Calculations on the reaction O-BH2* + H2O → O-BH(OH)* + H2 (co-reactant's ligand exchange; following O-H* + BH3 → O-BH2* + H2; the grafted B is bonded to one O of the surface) on low-cristobalite SiO2(101) carrying 4.9 single (Q³) SiOH groups per 100 Å² (simulation cell of area 1.63 nm²) with transition-state theory on HSE06-D3(BJ)//r²SCAN+rVV10 with a CCSD(T) cluster correction (remark: r2SCAN+rVV10 missed its lab check on barriers) yield a log10(kf/s⁻¹) at 300 °C starting from the adsorbed pre-reaction complex of 4.3 and a log10(kf/s⁻¹) at 400 °C starting from the adsorbed pre-reaction complex of 5.5.